amorphous InGaZnO₄, defect-free quenched configuration #8 by r²SCAN ΔSCF (remark: such values missed their lab check; a learned potential made the glass) → mean O 1s − In 3d core-level binding energy difference minus that of crystalline In₂O₃ 0.19 eV, shift in the mean binding-energy separation (O 1s minus Ga 2p) with respect to crystalline β-Ga₂O₃ -0.17 eV, mean O 1s − Zn 2p core-level binding energy difference minus that of crystalline ZnO -0.26 eV
cubic SiC (3C, F-43m) with 3.12% of the silicon atoms replaced by nitrogen (1.5×10²¹ cm⁻³), periodic dopant array, charge state q = 0, cell fixed to the undoped r2SCAN lattice, local symmetry 3m, no SOC by HSE06 on r²SCAN geometries (remark: not checked against measurements; the valence band edge is ill-defined) → calculated average majority-spin in-gap impurity band energy relative to the VBM 0.96 eV, calculated lowest energy of the dopant-induced majority-spin band in the gap, referenced to the top of the valence band 0.70 eV, calculated energy from the top of the valence band to the top of the majority-spin impurity band within the bandgap 1.09 eV, occupancy of the majority-spin in-gap impurity band 100 %, in-gap IB weight on N (majority spin, ↑) 34 %, percentage of the dopant-induced majority-spin band in the gap residing on the atoms next to nitrogen 32 %